## Pb1 S1 Se1 (Pmn2_1, No. 31)
SG4 results
maximum phonon frequency at Γ (simulation cell): 379.3 1/cm

## Cu1 Rh1 Zr4 (Cmmm, No. 65)
r2SCAN+SOC results
cell volume per atom: 19.3 Å³ per atom